{"formula": "GaNiCr4S8", "sg": "#119", "case": "substitutional As impurity at the S site (AsS) (next to 3 Cr and 1 Ni), 1/16 substitution", "xc": "DFT (r2SCAN)", "remark": "doubtful: it includes the strain energy of another functional's geometry", "energy of substitution [eV]": 1.61}
{"formula": "Nb2NiS4Se2", "case": "substitutional Sb impurity at the S site (SbS) (next to 3 Nb) in a sheet, 1/12 substitution", "xc": "hybrid DFT (HSE06)", "remark": "doubtful", "work function φ [eV]": 5.12}
{"formula": "TaCuLi2Te4", "sg": "#111", "xc": "DFT (PBEsol)", "C44 [GPa]": 3.24, "highest Gamma-point phonon wavenumber of the calculated cell [cm⁻¹]": 371.1, "isotropic Poisson ratio (VRH)": 0.312, "polycrystalline longitudinal elastic wave velocity vl [km/s]": 1.897, "transverse sound velocity vt of the polycrystalline aggregate [km/s]": 0.992, "θD from elastic constants [K]": 105.4}
{"formula": "Zn3LaN3", "sg": "#194", "case": "neutral N vacancy defect (VN) (3-fold site), 42-atom supercell, elemental reference states", "xc": "SevenNet-0 (machine-learned potential)", "formation energy E_f [eV]": 1.60}